First-principles data

Within PBEsol+U, CdMgMo₂O₈ [P2] is found to have a calculated bandgap of 2.4 eV.